DFT results

| Compound | Symmetry | System | Theory | Remark | Result |
|---|---|---|---|---|---|
| amorphous Sc2O3 | - | one triplet O2 molecule, at one cell's bottleneck, in a ring of 4 Sc and 4 O atoms, centred 1.1 Å from the nearest atom of the undisturbed glass, closest contact O to Sc 2.21 Å | rev-vdW-DF2 on r2SCAN+rVV10 geometries | not checked against measurements; a learned potential made the glass; bonds of the glass change; the search can miss sites where the gas takes an electron or reacts; for the intact gas, which may also react with the glass; the gas is partly an ion, which semilocal DFT favours; some of the gas's spin passes to the glass; one of the path's saddles is unconfirmed, so the barrier may be too low; a lower path may be missing | permeation activation energy EP (maximum along the most favorable pathway through the glass, measured from the free gas) 3.01 eV; energy barrier for diffusion along the easiest path through the glass (highest point minus lowest-energy site) 2.36 eV |
| MoO2Cl2 adsorbed on Mo(110) precovered with 14.3 Al per nm² | - | 1.12 nm² cell | RPBE//rev-vdW-DF2 | the same calculation in rev-vdW-DF2 missed its lab check on clean surfaces; it may split as it lands | adsorption energy E_ads (negative = bound) -1.99 eV; adsorption energy penalty vs. the clean surface (positive = weaker binding) 0.89 eV |
| NbSi2 | P6222 | Li migration by the vacancy mechanism, on Si's site, paired with a vacancy of Si | RPBE on r2SCAN geometries | not checked against measurements; activation energies built on it missed their lab check | Em along [001] 0.74 eV; upper limit on the migration energy for diffusion in all three dimensions 1.32 eV; highest saddle-point energy for solute jumps, relative to the most stable solute–vacancy pair 0.19 eV |
| In adatom on Hf(0001) | - | - | RPBE | the same calculation in r2SCAN+rVV10 missed its lab check on metal adatoms; the slab's magnetism may be an artefact | ΔE_ads from the free atom (negative = exothermic) -2.519 eV |
| acetylacetone (enol) adsorbed on hydroxylated monoclinic ZrO2(001), with 7.5 bridging OH per nm² | - | coverage 0.93 per nm², intact | HSE06-D3//r2SCAN+rVV10 | not checked against measurements; at best metastable, as a reacted form is lower in r2SCAN+rVV10 | adsorption energy (negative if bound) -1.11 eV |
| the reaction CH2CCHC* → CH2C* + CHC* on Ir(111) precovered with 3.9 O per nm² | - | 1.03 nm² cell | RPBE//rev-vdW-DF2 | not checked against measurements | ΔEr (each adsorbed species calculated separately) 0.48 eV |
| zircon-type ZrSiO₄ | - | Hᵢ–Vac_{Zr} complex, charge -1, C1 symmetry, local vibrational mode: the highest of 3, mainly a stretch of O-H | DFT (r2SCAN) | - | mode kinetic energy fraction on the defect H 0.94; mode kinetic energy fraction on O at 0.98 Å from the defect's H 0.06; angle between the c axis and the displacement of the defect H atom 85 ° |
| SiH₃CH₃(ads) → CH₃(ads) + SiH₃(ads) on W(110) | - | - | optB88-vdW//rev-vdW-DF2 | not checked against measurements | ΔEr (each adsorbed species calculated separately) 0.08 eV |
| HfZrO₄ | Pc | Hᵢ–W_{Hf} complex, polar orthorhombic phase, Hf and Zr in alternate (001) planes, charge +1, spin 1, about C1 symmetry, nucleus: H with 1 O at 0.97 Å, 1 W at 2.41 Å and 1 Zr at 2.41 Å, part of the defect, 2.41 Å from the atom with the most spin | DD-PBE0 on HSE06 geometries | - | ¹H isotropic hyperfine coupling constant 5.69 MHz; ¹H anisotropic hyperfine constant b (A∥ = a + 2b) 4.60 MHz; net unpaired spin inside the atomic Voronoi polyhedron 0.017 electrons |
| amorphous oxide with a metal composition of In:Ga:Zn = 1:4:1 | - | Ga atom (bonded to 5 O and 1 H; to 5 O without the defect; 1.65 Å from the defect) at interstitial H (charge -1; as H on metal; nearest metals Ga at 1.6 Å, Ga at 1.6 Å, Ga at 2.5 Å, Ga at 3.1 Å and Ga at 3.3 Å) | LAK on r2SCAN geometries | such values missed their lab check; a learned potential made the glass; usually not the lowest form at this charge; includes a lasting rearrangement of the glass | ⁷¹Ga quadrupolar coupling constant C_Q 11.9 MHz |
| interstitial H near the HfO₂–GaAs(001) interface (Ga-terminated GaAs) | - | 0.1 Å into the amorphous HfO2 from interface 2, the lower cation-terminated (001) face of GaAs against HfO2, bonded to 1 O at charge +1, bonded to 1 Ga + 1 Hf at charge -1 | hybrid DFT (HSE06) | one site in one model; a metastable level; the H stays a proton, with its electrons on the stack's own atoms; this method missed its lab check | Et − Ev (0/-1), GaAs 0.58 eV; energy from the 0/-1 defect transition level up to the GaAs CBM 0.67 eV; (0/-1) charge transition level above the VBM of amorphous HfO₂ 2.78 eV; energy from the 0/-1 transition level up to the amorphous HfO₂ CBM 2.78 eV |
| a Si dangling bond (backed by two Si and one O) with added SH near the interface of La-doped HfO2/SiO2 on Si(001) | - | 0.4 Å into the Si from interface 4, the lower (001) face of Si against SiO2 | hybrid DFT (HSE06) | one site in one model; shallow levels aren't counted; a lower structure may be missing; its depth differs with its charge | stable charge state throughout the Si band gap 0.00 e |
| amorphous oxide with a metal composition of In:Ga:Zn = 4:1:1 | - | O atom (bonded to 4 In; 2.35 Å from the defect) at an O vacancy (charge +2; the missing O was bonded to 4 In; nearest metals In at 2.0 Å, In at 2.3 Å, In at 2.5 Å, In at 2.6 Å and In at 3.1 Å) | DFT (r2SCAN) | such values missed their lab check; a learned potential made the glass; includes a lasting rearrangement of the glass | ¹⁷O NMR quadrupolar coupling parameter C_Q 1.83 MHz; ηQ 0.29 |
| iPrOH adsorbed on bare GaAs(110) | - | coverage 0.74 per nm², intact | r2SCAN+rVV10 | - | min. d(O–Ga), adsorbate O to surface Ga 2.06 Å; largest change in carbon-oxygen bond length on adsorption 0.034 Å; largest change in oxygen-hydrogen bond length on adsorption 0.017 Å |
| cleavage by aqueous HCl of the Ta–N bond in a TaO(OH)₂-NHTaO(OH)₂ cluster modeling the oxidized surface of tantalum nitride | - | 3 further explicit waters, etchant at 1 mol/L, its parts already together, a path on which the metal first binds the new group | r2SCAN-D4/SMD//B3LYP-D4 | this method missed its lab check; the change with temperature is unreliable; the metal has fewer neighbors than in many solids, so may react far more easily than its film; the metal may hold too few waters; ωB97M-V's barriers on metals are below measured ones; forms with a further bridge, which can be much lower, were left out | log₁₀(k_TST/s⁻¹) per bond (80 °C, [preassociated etchant] = 1 M) 5.9 |
| cubic CaF₂ | - | O_{F}–La_{Ca} complex, in its lowest form at each charge | DFT (r2SCAN) | not checked against measurements | principal value of the isotropic elastic dipole tensor, P, for q = 0 (positive = expansive) 6.1 eV |